Compound, Space group, Method, Formation energy [eV per atom]
Cd4SeTe3, Pmm2, DFT-LDA, -0.4
NiCo2Fe, P-6m2, PET-OMat-S (machine-learned potential), 0.0